DFT results

Within r2SCAN molecular dynamics, one impact of a neutral 15 eV Ar atom on bare Si0.5Ge0.5(100), with buckled dimers (p(2×2)) (incident along the normal, aimed at a point 0.1 Å from the highest Si atom, on a line that passes 0.10 Å from Si 0.9 Å below the top and 1.97 Å from Ge 3.1 Å below the top, slab at 0 K, depths below the host's highest atom, negative above it) (remark: one trajectory, not a mean) is found to have a depth of the impinging particle after 1.3 fs of simulation time of -3.04 Å, a depth of the impinging particle after 8.9 fs of simulation time of -2.39 Å, a depth of the impinging particle after 16.6 fs of simulation time of -1.74 Å, a depth of the impinging particle after 24.6 fs of simulation time of -1.09 Å, a depth of the impinging particle after 34.1 fs of simulation time of -0.49 Å and a depth of the impinging particle after 36.2 fs of simulation time of -0.42 Å.
Within r2SCAN molecular dynamics, one impact of a neutral 75 eV Ar atom on Si(100)-(2×1):F with one F per dimer Si atom (0° incidence, aimed 0.1 Å from the midpoint of the widest opening between the uppermost atoms, line of flight 1.89 Å from a Si atom lying 1.2 Å beneath the top and 0.15 Å from another Si atom lying 2.5 Å beneath the top, T_slab = 0 K, depths below the topmost host atom (negative above)) (remark: the slab is thin for this impact; one trajectory, not a mean) is found to have a depth of the impinging particle after 504.9 fs of simulation time of 3.45 Å.
Within r2SCAN molecular dynamics, one impact of a neutral 50 eV Ar atom on α-quartz SiO2(0001) with 9.7 geminal silanols per nm², after 9.7 exchanges per nm² of OH for F (incident along the normal, on a line that passes 1.19 Å from F 1.3 Å above the top and 1.39 Å from Si at the top, slab at 0 K, depths below the host's highest atom, negative above it) (remark: one trajectory, not a mean) is found to have a depth of the impinging particle after 378.8 fs of simulation time of -3.25 Å.
One impact of a neutral 25 eV Ar atom on reconstructed F-terminated a-Al₂O₃ surface (θ_i = 0°, aim point 0.1 Å off the centre of the largest gap between the top atoms, impact parameters 0.39 Å to Al (1.4 Å below the top) and 1.55 Å to O (0.9 Å below the top), T = 0 K, depth zero at the host's topmost atom and positive inward) was studied in r2SCAN molecular dynamics (remark: one trajectory, not a mean; a learned potential made the glass), where its depth of the impinging particle after 1.2 fs of simulation time equals -2.49 Å, its depth of the impinging particle after 7.1 fs of simulation time equals -1.84 Å, its depth of the impinging particle after 13 fs of simulation time equals -1.19 Å, its depth of the impinging particle after 19 fs of simulation time equals -0.56 Å, its depth of the impinging particle after 25.2 fs of simulation time equals -0.01 Å and its depth of the impinging particle after 28.2 fs of simulation time equals 0.12 Å.
Within r2SCAN molecular dynamics, one impact of a neutral 15 eV Ar atom on initially bare W(110), after adding 14.2 F per nm² (incident along the normal, aimed at a point 0.1 Å from the highest atom, which is F, on a line that passes 0.08 Å from F 1.6 Å above the top and 1.37 Å from W at the top, slab at 0 K, depths below the host's highest atom, negative above it) (remark: one trajectory, not a mean) is found to have a depth of the impinging particle after 75.9 fs of simulation time of -3.49 Å and a depth of the impinging particle after 92.2 fs of simulation time of -4.05 Å.